{"compound": "MgCd(NO2)4·2H2O", "space_group": "C2/c, monoclinic", "method": "DFT-r2SCAN", "bulk modulus [GPa]": 26}